Calculated properties

Compound  Symmetry  System  Method  Remark  Result
FeRhPt intermetallic  I4mm, no. 107  +3.6% shear strain between [001] and [100]  LDA (VWN)  not the ground state  computed energy gap 0.00 eV
Fe3CoPtNi7  Pmmm  -  DFT-r2SCAN  -  average volume per atom 11.4 Å3/atom
U2N2Te  I4/mmm  +3.6% shear strain between [100] and [001]  BEEF-vdW  -  density of states within about 0.2 eV of the Fermi energy 1.198 states/eV per atom; spin polarisation near the Fermi level 99.90 %; largest on-site spin moment 1.952 Bohr magnetons
CrNi2Al intermetallic  Pm-3m, no. 221  -  DFT-r2SCAN  not the ground state  crystallographic density Dx 6.733 g/cm³; average nearest-neighbor distance ⟨dNN⟩ 2.477 Å; a-axis lattice constant 5.786 Å
MgRh2CoC  P4/mmm  -  rev-vdW-DF2  -  density of states within about 0.2 eV of the Fermi energy 0.650 states/eV per atom; spin polarisation near the Fermi level -38.06 %; largest on-site spin moment 0.706 Bohr magnetons
Pd3In7  Im-3m  +2.4% uniaxial strain along [001], other dimensions held  DFT-r2SCAN  -  average nearest-neighbor distance ⟨dNN⟩ 2.808 Å; shortest Pd nearest-neighbour distance 2.789 Å; longest Pd–neighbour distance in the first coordination sphere 2.961 Å
Pd6FeAl2 intermetallic  Fmmm, no. 69  -  SevenNet-0 (machine-learned potential)  doubtful: it relaxed to a cell whose proportions differ from the given one's by over 8%  formation enthalpy -0.59 eV/atom
CoAg2CuSn4 intermetallic  P3m1, no. 156  -  PET-OMat-S (machine-learned potential)  -  single-crystal elastic constant C44 33.85 GPa; Poisson's ratio from the Hill-averaged bulk and shear moduli 0.383; vL (polycrystal) 3.410 km s⁻¹; polycrystalline transverse sound velocity 1.483 km s⁻¹; θD from elastic constants 180.9 K
HgScAu intermetallic  Cmcm, no. 63  -  DFT-r2SCAN  -  crystallographic density Dx 12.38 g/cm³; average nearest-neighbor distance ⟨dNN⟩ 2.838 Å; a-axis lattice constant 4.823 Å; b-axis length 8.372 Å; cell parameter along the c axis 5.882 Å; closest interatomic contact involving gold 2.787 Å
Ge2N3P  P2_1, no. 4  -  DFT-r2SCAN  -  average volume per atom 12.2 Å3/atom
barium lead titanium oxide (Ba2PbTiO6)  Fm-3m, no. 225  -  vdW-DF-C09  -  directional harmonic mean hole mass ⟨1/mh*⟩⁻¹ 1.203 m_0
indium gallium aluminum phosphide (In3Ga2AlP6)  Pm, no. 6  at 6 GPa  GLLB-SC  -  computed direct band gap 2.301 eV